When Sr2CaIrS6 in P21/c is calculated with MACE-MPA-0 (machine-learned potential), the B0 is 46 GPa.
When ZrB in Pnma is calculated with PET-OMat-S (machine-learned potential), the B0 is 162 GPa.
When Ag2TiN2 in P-3m1 is calculated with HSE06 hybrid DFT, the B0 is 150 GPa.
When Na2YBiO4 in P2/m is calculated with GGA-PBEsol, the B0 is 81 GPa.